Calculated properties

B₄PAsSb₂ (Amm2) by MACE-MPA-0 (machine-learned potential) -> formation energy 0.18 eV per atom